Simulation summary

NbOI₂ monolayer (NbOI₂ structure type), strain of +2% along the halogen-bridged axis, metal-oxygen chain lattice constant held, relaxed from polar initial positions
functional: r2SCAN+rVV10
remark: not checked against measurements
periodicity along the metal-oxygen chain axis: 3.894 angstrom
repeat distance along the halogen-bridged axis: 7.661 angstrom
vertical distance between the topmost and bottommost atoms: 4.56 angstrom
ΔdM–M, long minus short metal–metal distance across the halogen bridges: 1.304 angstrom
in-plane 2D polarization: 110 pC/m
effective charge per metal atom averaged over the polar displacement: 9.6 e